Within DFT-HSE06, Pu3KCs2O12 (R-3m, rhombohedral) is found to have a calculated band gap of 2.5 eV.